Calculated properties

[DFT (PBEsol)] Mg14InBi [P-6m2], neutral vacant Mg site (VMg) (next to 2 In and 10 Mg), pure-element reservoirs, 48-atom supercell: formation enthalpy = 0.6 eV
[DFT (PBEsol)] Cd2Zn5S5Se2 [R3m], Sb at the Se position (SbSe) (next to 1 Cd and 3 Zn), 12.5% Sb doping (remark: doubtful: the moment doesn't fit the electron count, so bands are partly filled on this k-mesh): net μ_spin per cell = 0.556 Bohr magnetons, maximum local spin moment = 0.137 Bohr magnetons
[DFT (PBEsol)] Nb4Ru8LiIn3 [Pm-3m]: atomic volume = 15 Å³/atom
[r2SCAN meta-GGA] Ru5Rh [R32], (10-10) slab, slab thickness = 5.4 Å: surface energy σ = 3.4 J m⁻²
[r2SCAN meta-GGA] Cs3SnSb3 [Cm]: atomic volume = 45 Å³/atom
[HSE03] chromium diphosphide (CrP2) [C2/m], (100) slab, slab thickness = 7.1 Å (remark: doubtful: it includes the strain energy of another functional's geometry): surface energy σ = 1.7 J m⁻²
[DFT (PBEsol)] ordered Cd0.5Hg0.5S0.5Se0.5 [P3m1], (11-20) slab, slab thickness = 4.2 Å: surface energy σ = 0.2 J m⁻²
[HSE06 hybrid DFT] Sn5TeSe5 [P-1]: electronic density of states near the Fermi level (within about 0.4 eV) = 0.359 states/eV per atom
[BEEF-vdW] HfZr3Al2C2 [P3m1], F substituting for C (next to 6 Zr), 1 in 8 (remark: doubtful: it includes the strain energy of another functional's geometry): energy of substitution = -1.4 eV
[HSE06 hybrid DFT] Sc6Sb2P [P-62m]: elastic stiffness coefficient c33 = 156.8 GPa, elastic stiffness coefficient c44 = 68.82 GPa, Poisson's ratio (Voigt–Reuss–Hill average) = 0.213
[DFT (PBEsol)] ordered Ga0.2Al0.8P0.4As0.6 [R3m], (11-20) slab, slab thickness = 7.9 Å: surface energy σ = 0.8 J m⁻²
[DFT (PBEsol)] Al4Zr3O12 [R-3]: computed E_g = 4.3 eV
[DFT-LDA] K2CdGeS4 [I-42m] (remark: doubtful: the result may owe much to the strain of another method's geometry): CBM effective mass = 0.28 mₑ
[r2SCAN+D3(BJ)] BiSbSSe2 [Pm]: Sb–neighbour distance averaged over the 6 closest atoms = 2.868 Å, Bi–neighbour distance averaged over the 6 closest atoms = 2.919 Å
[DFT-LDA] Y5PtZn4 [P4/mmm], (110) slab, slab thickness = 5.0 Å (remark: doubtful: it includes the strain energy of another functional's geometry): surface energy σ = 1.5 J m⁻²
[r2SCAN meta-GGA] RbLuO2 [P6_3/mmc], (11-20) slab, slab thickness = 8.5 Å: VBM depth below vacuum = 2.9 eV
[HSE06 hybrid DFT] Y2FeC2 [C2/m], (001) surface, 22.5 Å film (remark: doubtful): work function Φ = 2.3 eV
[r2SCAN meta-GGA] zinc aluminum telluride (ZnAl2Te4) [P-42m], In at the Zn position (InZn), 1 of 4 replaced: lattice parameter a = 5.973 Å, lattice constant c = 6.221 Å, mean dopant–neighbour distance over the 4 closest atoms = 2.948 Å, change in average atomic volume = 2.936 %
[HSE06 hybrid DFT] CsHgFCl2 [P2_1/m] (remark: doubtful): hole effective mass (harmonic mean over directions) = 3.638 mₑ
[HSE06 hybrid DFT] RuPtNi2Al4 [P4/mmm], Cu at the Pt position (CuPt), 1 of 4 replaced (remark: doubtful: it includes the strain energy of another functional's geometry): energy of substitution = 2.1 eV
[HSE12] ordered Hf0.25Zr0.75S2 [R-3m]: computed min. direct gap = 2.007 eV
[DFT (PBEsol)] BaSrIn4P4 [P2/m]: G_VRH = 34.00 GPa, VRH Young's modulus = 84.47 GPa, highest Γ-point phonon frequency of the simulation cell = 305.4 cm^-1, enthalpy of mixing ΔH_mix from the R-3m end members SrIn2P2 and BaIn2P2 = 3.298 meV/atom, Poisson's ratio (Voigt–Reuss–Hill average) = 0.242, longitudinal sound velocity v_l (polycrystalline) = 4.447 km/s
[PET-OMat-S (machine-learned potential)] ZrVCu2Ge4 [P4mm], In at the Ge position (In_Ge) (next to 4 Cu and 4 V), 1 of 16 replaced: energy of substitution = 0.5 eV
[HSE06 hybrid DFT] TaNb2Si2 [P4/mbm], neutral vacant Nb site (VNb), pure-element reservoirs, 30-atom supercell (remark: doubtful: it includes the strain energy of another functional's geometry): formation enthalpy = 2.7 eV